Computed values

LAK on r2SCAN geometries gives an O atom (bonded to 1 In and 3 Zn; to 1 In and 2 Zn without the defect; 3.02 Å from the defect) at an O vacancy (charge 0; the missing O was bonded to 1 In and 3 Zn; nearest metals In at 1.5 Å, Zn at 1.9 Å, Zn at 2.2 Å, Zn at 2.9 Å and Zn at 3.3 Å) in In-Zn-O in the amorphous phase (In:Zn at. ratio 1:1) (remark: such values missed their lab check; a learned potential made the glass) a ¹⁷O QCC (C_Q) of -3.15 MHz.
LAK on r2SCAN geometries predicts that an O atom (bonded to 2 Ga and 1 Zn; 2.87 Å from the defect) at an O vacancy (charge +2; the missing O was bonded to 1 Ga and 2 Zn; nearest metals Zn at 2.2 Å, Zn at 2.3 Å, Ga at 2.7 Å, Ga at 3.1 Å and Zn at 3.3 Å) in Ga-Zn-O in the amorphous phase (Ga:Zn at. ratio 1:5) (remark: such values missed their lab check; a learned potential made the glass; includes a lasting rearrangement of the glass) has a ¹⁷O QCC (C_Q) of 4.41 MHz.
ωB97M-V/C-PCM//B3LYP-D4 predicts that the HF-assisted hydrolysis of the Si–Br bond in SiH3-Br in aqueous solution (3 further explicit waters, etchant at 1 mol/L, associative path) (remark: this method missed its lab check; another of the molecules may react from a side branch more easily; another path, with a much lower barrier, may be taken instead; rough, as its top isn't a saddle) has an activation free energy at 25 °C (largest rise from the reactants or any earlier minimum) of 33.1 kJ mol⁻¹ and a base-10 logarithm of the per-bond Eyring rate in s⁻¹ at 25 °C and an etchant concentration of 1 mol L⁻¹ of 7.0.
PBEsol on HSE06 geometries gives N on O's site next to interstitial Cu in alpha-Al2O3 (space group R-3c) (charge +1, spin 1/2, about C1 symmetry, nucleus: Cu with 1 N at 1.90 Å, 5 O at 1.96 to 2.05 Å and 2 Al at 2.22 to 2.25 Å, part of the defect and with the most spin) (remark: not checked against measurements) a copper-63 quadrupolar coupling constant of -67.9 MHz.
harmonic transition-state theory on r2SCAN+rVV10//rev-vdW-DF2 predicts that the reaction AlH(Cp)* → AlH* + (Cp)* on Al-terminated D023-ZrAl3(110) (remark: the same calculation in rev-vdW-DF2 missed its lab check on barriers) has a decadic logarithm of the forward rate coefficient in s⁻¹ at 200 °C of 7.3, a decadic logarithm of the forward rate coefficient in s⁻¹ at 300 °C of 8.3, a decadic logarithm of the forward rate coefficient in s⁻¹ at 400 °C of 8.9 and a base-10 logarithm of the per-site reverse rate constant in s⁻¹ at 300 °C and unit coverages of 9.4.
r2SCAN on HSE06 geometries gives In on Ga's site next to a vacancy of N in wurtzite GaN (space group P63mc) (charge 0, spin 1/2, about Cs symmetry, nucleus: N with 4 Ga at 1.94 to 1.95 Å, 5.05 Å from the atom with the most spin, mean of 2 alike) (remark: in a test radical the isotropic part was over 25% off the all-electron value) an a_iso(¹⁴N) of 22.4 MHz and a ¹⁴N anisotropic hyperfine constant b (A∥ = a + 2b) of 1.96 MHz.
DFT-r2SCAN predicts that an O atom (bonded to 2 In and 2 Zn; 3.78 Å from the defect) at two interstitial H from a split H2 (charge 0; as one H on metal and a hydroxyl; the metals nearest to either H are Zn at 1.6 Å, Zn at 2.4 Å, Zn at 2.5 Å, In at 2.6 Å and In at 2.7 Å) in amorphous In-Zn oxide (In:Zn = 1:5) (remark: such values missed their lab check; a learned potential made the glass; includes a lasting rearrangement of the glass) has a ¹⁷O QCC (C_Q) of 1.74 MHz and an electric field gradient asymmetry parameter of 0.79.
a mean-field microkinetic model on rev-vdW-DF2 (worse than guessing on published processes) gives thermal ALD of HfSi on Si-terminated HfSi(210) (axes b < c < a) from HfF4, then Si3H8 (doses: 10 Pa for 2 s then 100 Pa for 10 s, with 5 s purges) (remark: this model missed its lab check; some by-products' volatility is assumed; no growth of HfSi; that may be false, as this functional puts deposition too far uphill; growth may be false, as a reactant would probably just condense) a net number of Hf atoms deposited per unit area per cycle at 100 °C of 0.00 atoms/nm², a net number of Si atoms deposited per unit area per cycle at 100 °C of 0.00 atoms/nm², a net number of Hf atoms deposited per unit area per cycle at 200 °C of 0.00 atoms/nm² and a net number of Si atoms deposited per unit area per cycle at 200 °C of 0.00 atoms/nm².
DFT-r2SCAN gives a Si dangling bond (backed by one Ge, one O and one Si) near the interface of HfO2/SiO2 on Si0.5Ge0.5(001) strained to Si (0.4 Å into the Si0.5Ge0.5 from interface 4, the lower (001) face of Si0.5Ge0.5 against SiO2, total charge 0, reaction: Si-H + H′2 → Si-H′ + HH′) (remark: one path at one site in one model; the same calculation in HSE06 missed its lab check) a barrier for the forward reaction of 2.32 eV.
optB88-vdW//rev-vdW-DF2 predicts that the reaction cyclo[C(CH2CH2)CHCHCHCH]* → cyclo[C(CHCH2)CHCHCHCH]* + H* on Al/Ru-terminated RuAl(110) (remark: the same calculation in rev-vdW-DF2 missed its lab check) has an E_a from the adsorbed reactant of 0.32 eV.
DFT-HSE06 gives the Si_Ga-Fe_Ga complex in beta-gallium oxide (space group C2/m, #12) (charge +1, spin 5/2, on the Ga site with 4 O at a mean 1.84 Å and the Ga site with 6 O at a mean 2.00 Å, about Cs symmetry, nucleus: Ga with 4 O at 1.83 to 1.86 Å, 3.28 Å from the atom with the most spin, mean of 2 alike) (remark: the isotropic part lacks core polarization) a gallium-69 hyperfine parameter along the principal axis of weakest coupling of 3.46 MHz, a ⁶⁹Ga principal hyperfine coupling constant (second largest in magnitude) of 4.09 MHz and a principal value of A(⁶⁹Ga) with the greatest magnitude of 6.01 MHz.
r2SCAN+rVV10 gives the reaction CH3* + H* → CH4(g) (recombinative desorption) at two bonded surface atoms (Ga-CH3 and Sb-H) on GaAs (110) surface, otherwise clean (1.35 nm² cell) (remark: this method missed its lab check on barriers) a ΔE‡ of 1.22 eV and a reverse activation energy from the adsorbed products of 1.85 eV.